Calculated properties

| Formula | Space group | System | Functional | Remark | Result |
|---|---|---|---|---|---|
| wurtzite Ga0.75Sc0.25N doped with 12.5% Gd on the cation sites | - | σ = 0, single SQS configuration, Ga30Sc12Gd6N48 | r²SCAN+rVV10 | - | volume per cation site 25.55 Å³; c/a ratio 1.547; mean internal parameter u 0.3920 |
| transfer of a single bromine atom from adsorbed Al(N(CH3)2)Br2 to the aluminum-terminated Al3Ta(110) surface leaving adsorbed Al(N(CH3)2)Br | - | - | rev-vdW-DF2 | this method puts whole depositions too far uphill | reaction energy (each species adsorbed separately) 0.41 eV |
| hydroxylated α-Al2O3(0001) with 15.3 bridging OH/nm², after substitution of 0.7 OH/nm² by F | - | reaction OH(surface) + 1/2 F2(g) → F(surface) + 1/2 O2(g) + 1/2 H2(g), 1.37 nm² surface cell | RPBE//r²SCAN+rVV10 | not checked against measurements | mean reaction energy (from zero up to this coverage) -1.16 eV |
| non-crystalline In–Ga–Zn oxide with [In]:[Ga]:[Zn] = 5:1:3 | - | In atom (bonded to 5 O; 2.94 Å from the defect) at an O vacancy (charge +2; the missing O was bonded to 3 In; nearest metals In at 2.3 Å, In at 2.6 Å, In at 2.6 Å, Zn at 2.9 Å and In at 2.9 Å) | r2SCAN | such values missed their lab check, which had only other elements; a learned potential made the glass | quadrupole coupling C_Q of ¹¹⁵In 261 MHz; field-gradient asymmetry η 0.32 |
| amorphous Si3N4 with 4.3 NH2 and 4.3 NH per nm² | - | reaction N-H* + SiH(NMe2)3 → N-Si(NMe2)3* + H2 (SiH(NMe2)3 = tris(dimethylamino)silane), 1.16 nm² cell | r²SCAN+rVV10 | this method missed its lab check on barriers; its edge-sharing tetrahedra may be unusually reactive; one patch of a glass that a learned potential made; the adsorbed and transition states count from slightly different forms of the surface; the slab has a lower form | activation barrier (from the adsorbed state) 1.84 eV |
| gas-phase abstraction Ru(CH2CHCHCH2)(PhEt) + OH → Ru(cyclo[C(CH2CH2)CHCHCHCHCH])(CH2CHCHCH2) + H2O | - | PhEt: ethylbenzene | r²SCAN-D4//ωB97X-D3(BJ) | the same calculation in ωB97M-V missed its lab check on activation energies | activation enthalpy at 298 K (from separated reactants, doublet path) -39.3 kJ/mol |
| wurtzite ZnO | P63mc | Sn on Zn's site next to Sn on Zn's site, charge +2, atom: O with 2 Zn at 1.99 to 2.01 Å and 2 Sn at 2.15 Å, 2.1 Å from the defect | HSE06 ΔSCF on r²SCAN geometries | such values missed their lab check | core-level O 1s binding-energy shift (relative to the perfect crystal) 0.81 eV |
| gaseous MoCp(OMe) | - | name: (cyclopentadienyl)(methoxo)molybdenum | ωB97X-D3(BJ) | - | shortest Mo-C distance (center to ligand) 2.176 Å; longest Mo-C distance (center to ligand) 2.327 Å; Mo-O distance 1.863 Å; Cp-Mo-O angle 175 degrees |
| HfCl4 on amorphous Ta2O5 with 4.7 OH/nm² | - | molecular adsorbate, areal density 0.79 nm⁻² | HSE06-D3//r²SCAN+rVV10 | not checked against measurements; distant slab atoms move, so it may depend on the cell's size; one small patch, and a learned potential made the glass; the surface is metastable, as it has a lower form | adsorption energy (negative if bound) -2.34 eV |
| wurtzite GaN doped with 25% Y on the cation sites | - | σ = 0, single SQS configuration, Ga36Y12N48 | PBEsol | not checked against measurements | static permittivity perpendicular to c (at fixed strain) 11.72; static permittivity along c (at fixed strain) 14.54 |
| pyridine adsorbed on Si(100)-(2×1), with one OH and one H on each dimer, and every OH on the same side of the row | - | molecular adsorbate, areal density 0.85 nm⁻² | CCSD(T)-corrected RPA+rSE//r²SCAN+rVV10 | not checked against measurements | adsorption energy (negative if bound) -0.67 eV |
| polar orthorhombic (Pca21) HfO2 with Ba on 3.12% of the cation sites and compensating vacancies on 1.56% of the O sites | - | ε = +1% (biaxial), (111) film, Hf31BaO63 SQS supercell, uniform P reversal along the tetragonal-mediated path | PBEsol | not checked against measurements; the tetragonal structure is distorted | switching barrier 69.4 meV per formula unit; energy of the reversed state relative to the start, with the dopants left in place 39.8 meV per formula unit; spontaneous polarization (half the charge switched along c) 47.0 μC/cm² |
| cubic yttrium oxide | Ia-3, No. 206 | Sb-for-Y substitution, charge -2, on the Y site with 6 O at 2.25 to 2.33 Å, atom: O with 3 Y at 2.12 to 2.22 Å, 3.4 Å from the defect | HSE06 ΔSCF on r²SCAN geometries | such values missed their lab check | core-level O 1s binding-energy shift (relative to the perfect crystal) -1.37 eV |
| hydroxylated m-ZrO2(-111) at a bridging OH coverage of 4.5 nm⁻² | - | C atom (in C6H6N; bonded to H and 2 C, and to Zr of the surface) of the adsorbed product of the step OH* + aniline → NHPh* + H2O, areal coverage of 0.75 per square nanometer | r²SCAN ΔSCF on r²SCAN+rVV10 geometries | its lab check passed, but had no case like this; the product may have lower forms | core-level C 1s binding energy (from the vacuum level of the adsorbate-free surface, calibrated to one measured line) 288.46 eV |
| ferroelectric t-PbTiO3(001) (P4mm) between (001)-oriented platinum plates with no voltage across them | - | tFE = 17 cation layers, PbO-terminated, film strain εxx = εyy = -1%, FCC Pt strained to the FE lattice, sharp interfaces, single domain | TASK on r²SCAN+rVV10 geometries | not checked against measurements | out-of-plane electric field in the film (negative if it opposes the polarization) -1.6 MV/cm |
| gas-phase reaction SiH3(NHiPr) → SiH3 + NHiPr | - | - | a collision-limit estimate on CCSD(T)//PBE0-D3(BJ) | not checked against measurements | log10 of an upper bound on the high-pressure rate constant in s⁻¹ (200 °C) -25.6; log10 of an upper bound on the high-pressure rate constant in s⁻¹ (300 °C) -17.8; log10 of an upper bound on the high-pressure rate constant in s⁻¹ (400 °C) -12.3 |
| Si dangling bond back-bonded to two Si and one O near the interface of the HfO2/SiO2/Si(001) stack | - | 0.5 Å into the Si from interface 4, the lower (001) face of Si against SiO2, total charge 0, reaction: Si-H + H2O → Si-OH + H2 | HISS | one path at one site in one model; the molecule starts bonded to another atom; the products have a lower arrangement; not checked against measurements | reaction energy (final less initial state) 1.06 eV |
| indium zinc oxide (amorphous, 5 In per 1 Zn) | - | O atom (bonded to 4 In; to 3 In without the defect; 2.73 Å from the defect) at an O vacancy (charge 0; the missing O was bonded to 4 In; nearest metals In at 1.8 Å, In at 2.0 Å, In at 2.8 Å, In at 2.8 Å and In at 3.7 Å) | r2SCAN | such values missed their lab check; a learned potential made the glass; the structure isn't a minimum in HSE06; it may ionize in a larger cell; includes a lasting rearrangement of the glass; the sign means little, as η is near 1 | quadrupole coupling C_Q of ¹⁷O 4.16 MHz; field-gradient asymmetry η 0.94 |
| amorphous SiO2 with 4.1 OH per nm² | - | C atom (in a molecule with no bond to the surface; bonded to 3 H and C) of intact adsorbed SiMe3(OEt), coverage 0.69 per nm² | r²SCAN ΔSCF on r²SCAN+rVV10 geometries | not checked against measurements; one small patch, and a learned potential made the glass; the surface is metastable, as it has a lower form | core-level C 1s binding-energy shift (relative to C bonded to 3 H and C in gaseous SiMe3(OEt)) -0.21 eV; initial-state part of the C 1s shift (relative to C bonded to 3 H and C in gaseous SiMe3(OEt)) 0.52 eV; final-state (screening) part of the C 1s shift (relative to C bonded to 3 H and C in gaseous SiMe3(OEt)) -0.73 eV |
| anatase TiO2 supercell of 16 formula units with 1 La substituting for Ti and 1 F for O | - | lowest arrangement found, stress-free, space group Pm, the ideal anatase cell's axes a ≤ b, single domain at 0 K and fixed strain | r²SCAN+rVV10 with PBEsol's Born charges and ε∞ | this method missed its lab check; the cell is polar, so this may be a frozen ferroelectric's response | mean static permittivity 42.4; static permittivity along a 52.1; static permittivity along b 49.4; static permittivity along c 25.7 |
| intermediate formed when IrF6 undergoes gas-phase ligand exchange with Al(C2H5)3 to yield Ir(C2H5)F5 and Al(C2H5)2F | - | quartet, whose only reacting bonds are the old Ir-F and the new Al-F | PBE0-D3(BJ)//ωB97X-D3(BJ) | not checked against measurements; strong spin-orbit coupling is left out | enthalpy at 298 K relative to the separated reactants -299.2 kJ/mol |
| one Ni adatom on free-standing monolayer h-BN carrying a single Stone-Wales defect | - | - | rev-vdW-DF2 on r²SCAN+rVV10 geometries | the same calculation in r2SCAN+rVV10 missed its lab check; the atom heals the defect | energy relative to the free atom (at the transition state for passing through) -0.70 eV; energy relative to an adatom on the pristine sheet (at the transition state for passing through) 0.41 eV |
| dissociation of adsorbed cyclo[C(C(C)(CH2))CH(O)CHC(C)CHCH] into cyclo[C(C(C)(CH2))CH(O)CC(C)CHCH]* and H* on Ru(0001) | - | - | harmonic transition-state theory on rev-vdW-DF2 | this method missed its lab check on barriers | log10 of the forward rate constant in s⁻¹ (200 °C) 0.0; log10 of the forward rate constant in s⁻¹ (300 °C) 2.4; log10 of the forward rate constant in s⁻¹ (400 °C) 4.2; log10 of the backward rate constant in s⁻¹ (300 °C, per site at unit coverages) 8.5 |
| bare W(110) | - | reaction CoCp(CO)2 → Co(C5H5)(CO)* + CO* (CoCp(CO)2 = dicarbonyl(cyclopentadienyl)cobalt), 1.13 nm² cell, gas at 10 Pa | transition-state theory on rev-vdW-DF2//r²SCAN+rVV10 | this method missed its lab check on sticking probabilities; an upper limit; no saddle was found | log10 of the reaction probability per collision (250 °C) 0.0 |
| substitutional Sb atom in the top layer of Ir(111) | - | Sb displaced from the lattice site after relaxation | rev-vdW-DF2 | - | height of Sb above the clean surface's top atoms 0.88 Å; displacement of Sb from the lattice site 0.88 Å; distance from Sb to the nearest Ir 2.90 Å; Bader charge of Sb 0.56 e; largest displacement of a host atom 0.04 Å |
| gas-phase reaction GaBr3(PH3) → GaBr3 + PH3 | - | - | CCSD(T)//PBE0-D3(BJ) | - | bond dissociation enthalpy at 298 K 60.9 kJ/mol |
| (111)-oriented CoSi2 with a bare surface ending in the atomic planes Si, Co, Si | - | Cl atom (in Cl2Si; bonded to Si; one of 2 alike) of reacted SiCl4 (split into Cl2Si (on Co) and 2 × Cl (on Co and Si)), areal coverage of 0.91 per square nanometer | r²SCAN on r²SCAN+rVV10 geometries | other products may be lower | Bader charge of Cl (ground state) -0.73 e; Bader charge of Cl (with the core hole, counting its charge) -0.05 e; adsorbate's gain of Bader electrons with the core hole (which overstates the charge transfer) 0.72; range of the initial-state Cl 2p3/2 shifts over the like atoms (highest less lowest) 0.12 eV |
| gaseous BH2Br⁺ | - | doublet, cation of: bromoborane | ωB97X-D3(BJ) | - | harmonic wavenumber (mode 1 of 6 in ascending order) 398 cm-1; harmonic wavenumber (mode 2 of 6 in ascending order) 571 cm-1; harmonic wavenumber (mode 3 of 6 in ascending order) 848 cm-1; harmonic wavenumber (mode 4 of 6 in ascending order) 969 cm-1; harmonic wavenumber (mode 5 of 6 in ascending order) 2537 cm-1; harmonic wavenumber (mode 6 of 6 in ascending order) 2667 cm-1 |
| amorphous InGaZnO4 (cooled at 270 K/ps) | - | In atom (bonded to 5 O at 2.05 to 2.32 Å), defect-free, quenched sample 6 | LAK on r²SCAN geometries | such values missed their lab check, which had only other elements; a learned potential made the glass | quadrupole coupling C_Q of ¹¹⁵In -251 MHz |
| gas-phase dissociative electron attachment e⁻ + Si(allyl)Me3 → SiMe3 + allyl⁻ | - | - | B2GP-PLYP-D3(BJ)//ωB97X-D3(BJ) | not checked against measurements | thermochemical threshold energy at 0 K 2.77 eV |
| monoclinic HfO2, space group P21/c, doped with indium (6.25% of cation sites) and containing 1.56% compensating oxygen vacancies | - | lattice-matched to the polar phase's (111) plane under +2% biaxial strain, own minimum-energy orientation, cation disorder from a single Hf30In2O63 SQS | r²SCAN+rVV10 | - | mean Bader charge of In 1.99 e; mean Bader charge of Hf 2.72 e; mean Bader charge of O -1.36 e |
| wz-AlN:Zn,Ti with 8.33% Zn and 8.33% Ti as percentages of all cation sites | - | film orientation (0001), -1% biaxial strain, Al40Zn4Ti4N48 simulation cell, one quasi-random structure | LDA | not checked against measurements | lattice constant a 3.088 Å; lattice constant c 4.989 Å |